Simulation summary

crystal  space group  system  theory  remark  defect formation energy [eV]
monoclinic ordered Cd₀.₄Hg₀.₆Se₀.₄Te₀.₆  Cm, monoclinic  Vac_Te (q = 0) (next to 4 Cd), 30-atom supercell, elemental reference states  rMS-RPBEl  -  2.38
tetragonal TeTi  P4/nmm, tetragonal  Ti_Te (q = 0), Ti-rich case, periodic cell with 32 atoms  BEEF-vdW  doubtful: it includes the strain energy of another functional's geometry  1.07
tetragonal CrN₄Ti₂Zr  I4/mmm, tetragonal  Vac_Cr (q = 0), 32-atom supercell, elemental reference states  GGA-PBEsol  -  0.56
hexagonal BCa₃O₃P  P6₃/mmc, hexagonal  P_B (q = 0), 48-atom supercell, elemental reference states  MACE-MPA-0 (machine-learned potential)  -  1.90
monoclinic CuNaPRb  P2₁/m, monoclinic  Vac_P (q = 0), 32-atom supercell, elemental reference states  HSE06 hybrid DFT  doubtful: it includes the strain energy of another functional's geometry  3.54
tetragonal CsCu₄S₃  P4/mmm, tetragonal  Oᵢ (q = 0), 32-atom supercell, elemental reference states  r2SCAN meta-GGA  -  -0.91
monoclinic Br₆MnV₂  C2/m, monoclinic  Va_Br (q = 0) (next to 3 V), 27-atom supercell, elemental reference states  r2SCAN meta-GGA  not the ground state; doubtful: it includes the strain energy of another functional's geometry  3.90
trigonal Al₂Ga₂NP₃  P3m1, trigonal  N_Al (q = 0) (next to 4 P), 32-atom supercell, elemental reference states  r2SCAN meta-GGA  -  4.60
rhombohedral SeTe₇V₃W  R3m, rhombohedral  Se_Te (q = 0) (site 7 of 7), 36-atom supercell, elemental reference states  r2SCAN meta-GGA  doubtful: it includes the strain energy of another functional's geometry  -0.69
hexagonal ordered Ba₀.₅Ca₀.₅GaSi  P6₃/mmc, hexagonal  Vac_Ca (q = 0), 36-atom supercell, elemental reference states  r2SCAN+SOC  -  2.68
TiW  R3  neutral O interstitial, 32-atom cell, W-rich  r2SCAN+D3(BJ)-ATM  doubtful: it includes the strain energy of another functional's geometry  -3.14
monoclinic S₄Se₄Sn₃Ta  P2/m, monoclinic  Vac_S (q = 0) (next to 3 Sn), 24-atom supercell, elemental reference states  DFT-LDA  doubtful: it includes the strain energy of another functional's geometry  1.89
triclinic Al₂As₃In  P1, triclinic  Vac_In (q = 0) (site 2 of 2), 24-atom supercell, elemental reference states  GGA-PBEsol  -  3.09
monoclinic Br₄ORbV  C2, monoclinic  Hᵢ (q = 0), 28-atom supercell, elemental reference states  revTPSS  doubtful: it includes the strain energy of another functional's geometry  -0.26
tetragonal AgBaMg  I4/mmm, tetragonal  Vac_Ba (q = 0), 30-atom supercell, elemental reference states  MACE-MPA-0 (machine-learned potential)  -  1.53
orthorhombic C₃MoY₃  Cmcm, orthorhombic  Vac_Mo (q = 0), 28-atom supercell, elemental reference states  r2SCAN+SOC  doubtful: it includes the strain energy of another functional's geometry  5.33
SrAgBiSe3  P21/m  neutral Se vacancy (next to 1 Ag, 2 Bi and 3 Sr), 24-atom cell, from the pure elements  r2SCAN meta-GGA  -  2.08
Ca2Zn2As3  P-1  neutral As-on-Ca antisite (10-fold site), 28-atom cell, from the pure elements  OFR2  doubtful: it includes the strain energy of another functional's geometry  4.13
MgY3Rh8  Cm  neutral Rh vacancy (site 1 of 4), 36-atom cell, from the pure elements  GGA-PBEsol  -  1.95
orthorhombic ordered Mg₀.₇₅Cd₀.₂₅F₂  Cmmm, orthorhombic  Vac_Mg (q = 0) (site 2 of 2), 24-atom supercell, elemental reference states  WC  doubtful: it includes the strain energy of another functional's geometry  12.51
orthorhombic N₂ScY  Pmmm, orthorhombic  Vac_Y (q = 0) (site 1 of 2), 24-atom supercell, elemental reference states  DFT-LDA  doubtful: it includes the strain energy of another functional's geometry  9.68
monoclinic Ag₂Cu₃NiSn₂  Pm, monoclinic  Vac_Ni (q = 0), 32-atom supercell, elemental reference states  r2SCAN meta-GGA  -  0.37
tetragonal AuMoV₂  P4/mmm, tetragonal  Va_V (q = 0), 32-atom supercell, elemental reference states  r2SCAN+D3(BJ)-ATM  -  1.93
tetragonal InMgRh₂  P4/mmm, tetragonal  Vac_In (q = 0), 32-atom supercell, elemental reference states  GGA-PBEsol  -  4.14